First-principles data

The (110) surface of Ta2Ru3IrAl2 (space group P4mm) (8.7 Å film) was studied in r²SCAN, where its density of states N(E) averaged over approximately EF ± 0.2 eV equals 0.445 states/eV per atom. The (10-10) surface of Y3PtZn2 (space group P-3m1) (8.5 Å film) was studied in HSE06, where its density of states N(E) averaged over approximately EF ± 0.2 eV equals 0.589 states/eV per atom. Ti₅Sb₃(101) surface (space group I4/mcm, no. 140) (7.2 Å slab) was studied in r²SCAN, where its density of states N(E) averaged over approximately EF ± 0.2 eV equals 0.951 states/eV per atom. The (001) surface of Ba2SnBi2 (space group Immm) (5.1 Å film) was studied in mBEEF, where its density of states N(E) averaged over approximately EF ± 0.2 eV equals 0.999 states/eV per atom.